{"compound": "gaseous ZnCl(acac)", "system": "name: (acetylacetonato)chlorozinc", "method": "G0W0@ωB97X-D3(BJ)//ωB97X-D3(BJ)", "remark": "not checked against measurements", "binding energy of occupied level 26 (counted from the highest, with levels of like energy grouped) [eV]": 25.3, "binding energy of occupied level 27 (counted from the highest, with levels of like energy grouped) [eV]": 32.1}
{"compound": "gaseous Zn(dmp)2", "system": "name: bis(3-dimethylaminopropyl)zinc", "method": "G0W0@ωB97X-D3(BJ)//ωB97X-D3(BJ)", "remark": "not checked against measurements", "binding energy of occupied level 26 (counted from the highest, with levels of like energy grouped) [eV]": 21.7, "binding energy of occupied level 27 (counted from the highest, with levels of like energy grouped) [eV]": 23.1, "binding energy of occupied level 28 (counted from the highest, with levels of like energy grouped) [eV]": 24.1, "binding energy of occupied level 29 (counted from the highest, with levels of like energy grouped) [eV]": 28.8}
{"compound": "gaseous Zn(OH)(acac)", "system": "name: (acetylacetonato)(hydroxo)zinc", "method": "G0W0@ωB97X-D3(BJ)//ωB97X-D3(BJ)", "remark": "not checked against measurements", "binding energy of occupied level 26 (counted from the highest, with levels of like energy grouped) [eV]": 31.9}